Simulation summary

monoclinic LaSSe [P2_1/c, no. 14] was studied in r2SCAN shifted to the HSE06 gap, where its calculated absorption edge offset above E_g equals 1.45 eV and its energy at which direct absorption first reaches 10 per micrometre equals 1.82 eV. orthorhombic CuS5ScSn2 [Cmc2_1, no. 36] was studied in r2SCAN shifted to the HSE06 gap, where its calculated absorption edge offset above E_g equals 0.35 eV, its energy at which direct absorption first reaches 10 per micrometre equals 1.79 eV, its α_dir(589 nm) equals 19 per μm and its ideal PCE at 0.5 μm absorber thickness (direct transitions only) equals 23.8 %.